Simulation summary

formula & symmetry & case & theory & DOS within ~0.2 eV of EF [states/eV per atom] & spin polarization around the Fermi energy [%] & largest single-site spin moment (m_max) [μB] \\
\hline
CrPd₂Zn₆ & #12 & using the CrPd₂Au₆ cell parameters & MS-PBEl & 0.367 & 9.48 & 3.782 \\